Formula & Symmetry & Theory & Result \\
\hline
Al₂Zn₁₅Zr₂ & R-3m & r²SCAN & interband ε2 (0.5 eV) 51; interband ε2 (0.75 eV) 44; interband ε2 (1 eV) 34; interband ε2 (1.25 eV) 30; interband ε2 (1.5 eV) 33; interband ε2 (2 eV) 30 \\
Cs₂Np₂O₇ & C2/m & r2SCAN+U & nearest neighbours (Np–O) 1.82 Å; nearest neighbours (Cs–O) 2.94 Å \\
Co₃Ru₃Ta₂ & Pmmm & r²SCAN & log moment slope with log volume 2.92; hydrostatic bulk modulus 228 GPa \\
GaIn₃Mg & P-1 & r²SCAN & permittivity at 633 nm (ε1) -37; permittivity at 633 nm (ε2) 24 \\
AuCIrLa₂ & P4/mmm & r²SCAN & mean Bader charge (La) 1.63 e; mean Bader charge (Ir) -0.67 e; mean Bader charge (Au) -1.28 e; mean Bader charge (C) -1.31 e \\
Li4Mn3SnO8 & C2/m & r2SCAN+U & net magnetic moment 0.00 μB/atom \\
ZnCl2 & P21/c & r2SCAN+rVV10 & mean Bader charge (Zn) 1.18 e; mean Bader charge (Cl) -0.59 e \\
CaF₆MgNi & P-31c & r2SCAN+U & effective density of valence states at 300 K 3.9e+21 per cm³; distance to the next valence band of its spin 0.00 eV; distance to the valence top of the other spin 0.15 eV \\